bare anatase TiO2(101) slab, ordered monolayer of the alcohol C12H26O (R-OH → RO* + H*, R = dodecyl, H* on a surface anion), 5.17 molecules per nm², 2 per cell by optB88-vdW on rev-vdW-DF2 geometries (remark: not checked against measurements; protons moved, so the layer isn't quite the equation's product) → reaction energy per molecule relative to the uncoated surface and gas-phase molecules (negative = favorable) -2.40 eV
pristine m-ZrO2(-111), ordered monolayer of the phosphonic acid C12H27O3P (R-PO(OH)2 → RPO3H* + H*, R = dodecyl, H* on a surface anion), 2.25 molecules per nm², 1 per cell by optB88-vdW on rev-vdW-DF2 geometries (remark: not checked against measurements; protons moved, so the layer isn't quite the equation's product) → reaction energy per molecule relative to the uncoated surface and gas-phase molecules (negative = favorable) -4.63 eV
pristine m-WO3(001), ordered monolayer of the phosphonic acid C4H11O3P (R-PO(OH)2 → RPO3H* + H*, R = butyl, H* on a surface anion), 3.69 molecules per nm², 2 per cell by BEEF-vdW on rev-vdW-DF2 geometries (remark: not checked against measurements; protons moved, so the layer isn't quite the equation's product) → reaction energy per molecule relative to the uncoated surface and gas-phase molecules (negative = favorable) -1.46 eV
bare Cu(100), ordered monolayer of the amine C18H39N (R-NH2 → RNH2*, R = octadecyl), 3.94 molecules per nm², 1 per cell by rev-vdW-DF2 (remark: not checked against measurements) → reaction energy per molecule relative to the uncoated surface and gas-phase molecules (negative = favorable) -2.18 eV, reaction energy per unit area relative to the uncoated surface and gas-phase molecules (negative = favorable) -8.6 eV/nm², work function of the surface without the monolayer 4.82 eV
bare Mo(110) surface, ordered monolayer of the alkyne C6H10 (R-C≡CH → RCC* + ½ H2, R = butyl), 4.77 molecules per nm², 1 per cell by rev-vdW-DF2 (remark: not checked against measurements) → reaction energy per molecule relative to the uncoated surface and gas-phase molecules (negative = favorable) -3.61 eV, reaction energy per unit area relative to the uncoated surface and gas-phase molecules (negative = favorable) -17.2 eV/nm², work function of the surface without the monolayer 4.83 eV
hydroxyl-terminated α-Al2O3(0001) (bridging OH, 15.3 nm⁻²), ordered monolayer of the aminosilane C14H16F17NSi (O-H* + R-SiMe2(NMe2) → O-SiMe2R* + HNMe2, R = 1H,1H,2H,2H-perfluorodecyl), 2.04 molecules per nm², 2 per cell by BEEF-vdW on rev-vdW-DF2 geometries (remark: not checked against measurements) → reaction energy per molecule relative to the uncoated surface and gas-phase molecules (negative = favorable) -0.88 eV
pristine m-HfO2(001), ordered monolayer of the thiol C12H10S (R-SH → RS* + H*, R = biphenyl-4-yl, H* on a surface anion), 3.79 molecules per nm², 2 per cell by rev-vdW-DF2 (remark: not checked against measurements) → reaction energy per molecule relative to the uncoated surface and gas-phase molecules (negative = favorable) -2.04 eV, reaction energy per unit area relative to the uncoated surface and gas-phase molecules (negative = favorable) -7.7 eV/nm²
bare TiN(100), ordered monolayer of the carboxylic acid C11H5F17O2 (R-COOH → RCOO* + ½ H2, R = 1H,1H,2H,2H-perfluorodecyl), 3.74 molecules per nm², 2 per cell by rev-vdW-DF2 (remark: not checked against measurements) → reaction energy per molecule relative to the uncoated surface and gas-phase molecules (negative = favorable) -2.80 eV, reaction energy per unit area relative to the uncoated surface and gas-phase molecules (negative = favorable) -10.4 eV/nm², work function of the surface without the monolayer 3.20 eV
bare W(110) surface, ordered monolayer of the thiol C12H26S (R-SH → RS* + ½ H2, R = dodecyl), 4.72 molecules per nm², 1 per cell by optB88-vdW on rev-vdW-DF2 geometries (remark: not checked against measurements) → reaction energy per molecule relative to the uncoated surface and gas-phase molecules (negative = favorable) -3.65 eV
bare Co(0001) surface, ordered monolayer of the amine C12H27N (R-NH2 → RNH2*, R = dodecyl), 4.76 molecules per nm², 1 per cell by r2SCAN+rVV10 on rev-vdW-DF2 geometries (remark: not checked against measurements) → reaction energy per molecule relative to the uncoated surface and gas-phase molecules (negative = favorable) -1.73 eV, work function of the surface without the monolayer 5.12 eV
bare Ru(0001) surface, ordered monolayer of the thiol C4H10S (R-SH → RS* + ½ H2, R = butyl), 3.97 molecules per nm², 1 per cell by optB88-vdW on rev-vdW-DF2 geometries (remark: not checked against measurements) → reaction energy per molecule relative to the uncoated surface and gas-phase molecules (negative = favorable) -2.46 eV
α-quartz SiO2(0001) with 9.7 geminal silanols per nm², ordered monolayer of the silanetriol C10H7F17O3Si (O-H* + R-Si(OH)3 → O-Si(OH)2R* + H2O, R = 1H,1H,2H,2H-perfluorodecyl), 2.44 molecules per nm², 1 per cell by rev-vdW-DF2 (remark: not checked against measurements; the silanes aren't cross-linked) → reaction energy per molecule relative to the uncoated surface and gas-phase molecules (negative = favorable) -0.99 eV, reaction energy per unit area relative to the uncoated surface and gas-phase molecules (negative = favorable) -2.4 eV/nm²
uncoated Cu2O(111) substrate, ordered monolayer of the thiol C10H5F17S (R-SH → RS* + H*, R = 1H,1H,2H,2H-perfluorodecyl, H* on a surface anion), 2.15 molecules per nm², 2 per cell by optB88-vdW on rev-vdW-DF2 geometries (remark: not checked against measurements; a non-stoichiometric surface may be more stable; includes a rearrangement of the surface) → reaction energy per molecule relative to the uncoated surface and gas-phase molecules (negative = favorable) -3.08 eV
bare wurtzite ZnO(10-10), ordered monolayer of the thiol C12H26S (R-SH → RS* + H*, R = dodecyl, H* on a surface anion), 4.47 molecules per nm², 3 per cell by r2SCAN+rVV10 on rev-vdW-DF2 geometries (remark: not checked against measurements) → reaction energy per molecule relative to the uncoated surface and gas-phase molecules (negative = favorable) -2.88 eV